Computed values

formula  space group  case  method  base-10 logarithm of the fluorine tracer diffusivity D* (or its upper bound) at 800 K and 2% vacancies on the F sublattice, by MD using a universal MLIP [cm²/s]  log₁₀ of the MD-simulated 800 K F ionic conductivity σ (F vacancy fraction 2%, universal MLIP, may be an upper limit) [S/cm]  Ea for F diffusion (2% F-site vacancies, uMLIP-MD) [eV]
ThHgF6  P2_1/m  element: F, temperature: 800, vacancies: 2  PET-MAD, by classical dynamics  -6.20  -0.94  0.38